Within r2SCAN+rVV10, BaIn2Se4(011) surface [Fddd, orthorhombic] (top layer Se, then 3 Se and, on the other side, top layer 4 Se, then In) is found to have an averaged surface energy E_surf of 0.45 J m⁻², an occupied surface-state energy referenced to the valence band top of 0.25 eV and a mean surface stress (f_xx + f_yy)/2 (tension positive) of 0.4 N/m. The (001) surface of AgMg2InSe4 [Cm] (ending in Mg over Se and, on the other side, ending in Ag over Se) was studied in r2SCAN+rVV10, where its averaged surface energy E_surf equals 0.52 J m⁻² and its mean surface stress (f_xx + f_yy)/2 (tension positive) equals 0.3 N/m. Zr6NiBi2(0001) surface [P-62m, hexagonal] (top layer Zr3Ni, then Zr3Bi2 and, on the other side, top layer Zr3Bi2, then Zr3Ni) was studied in r²SCAN, where its averaged surface energy E_surf equals 1.67 J m⁻² and its mean surface stress (f_xx + f_yy)/2 (tension positive) equals 1.0 N/m. Within r2SCAN+rVV10, the (010) surface of FeOTe [Pmma] (ending in Te over FeO and, on the other side, ending in FeO over Te) is found to have an averaged surface energy E_surf of 0.49 J m⁻² and a mean surface stress (f_xx + f_yy)/2 (tension positive) of 0.9 N/m. rhombohedral K2Sn2O3(01-12) surface (top layer K2O, then Sn2O2 and, on the other side, top layer Sn2O2, then K2O) was studied in r²SCAN, where its averaged surface energy E_surf equals 0.52 J m⁻², its E_CBM − E_SS (lowest unoccupied surface state) equals 0.65 eV and its mean surface stress (f_xx + f_yy)/2 (tension positive) equals 0.3 N/m. Within r²SCAN, the (111) surface of Y4IrIn [F-43m] (ending in 3 Y over In and, on the other side, ending in 3 Y over IrIn3) is found to have an averaged surface energy E_surf of 1.08 J m⁻² and a mean surface stress (f_xx + f_yy)/2 (tension positive) of 1.4 N/m. Zr5BN4(100) surface [I4/m, tetragonal] (top layer a half-occupied layer of ZrN, then ZrB and, on the other side, top layer a half-occupied layer of ZrN, then ZrN, ZrN and ZrN) was studied in r²SCAN, where its averaged surface energy E_surf equals 2.10 J m⁻² and its mean surface stress (f_xx + f_yy)/2 (tension positive) equals 1.8 N/m. The (100) surface of Pd5GaAs [P4/mmm] (ending in Pd3As over Pd2Ga and, on the other side, ending in Pd2Ga over Pd3As) was studied in r²SCAN, where its averaged surface energy E_surf equals 1.34 J m⁻² and its mean surface stress (f_xx + f_yy)/2 (tension positive) equals 1.2 N/m. Within r²SCAN, Cu4Ga3AlSe8(001) surface [P1, triclinic] (top layer Cu, then Se, Cu, Se and Al and, on the other side, top layer Se, then Ga, Se, Ga, Se, Cu, Se, Cu, Se and Ga) is found to have an averaged surface energy E_surf of 0.46 J m⁻² and a mean surface stress (f_xx + f_yy)/2 (tension positive) of 0.1 N/m. Within r²SCAN, the (111) surface of HfNi5 [F-43m] (ending in Ni over Ni and Hf and, on the other side, ending in 3 Ni over Hf) is found to have an averaged surface energy E_surf of 2.36 J m⁻² and a mean surface stress (f_xx + f_yy)/2 (tension positive) of 1.2 N/m. Within r²SCAN, Cu2AuPSe4(110) surface [I-42m, tetragonal] (top layer AuPSe2, then Se and, on the other side, top layer Se, then 2 Cu) is found to have an averaged surface energy E_surf of 0.27 J m⁻² and a mean surface stress (f_xx + f_yy)/2 (tension positive) of 0.8 N/m. The (100) surface of FeCo2Al3 [P4/mmm] (ending in FeCo2 over 3 Al and, on the other side, ending in 3 Al over FeCo2) was studied in r²SCAN, where its averaged surface energy E_surf equals 2.74 J m⁻² and its mean surface stress (f_xx + f_yy)/2 (tension positive) equals 2.1 N/m.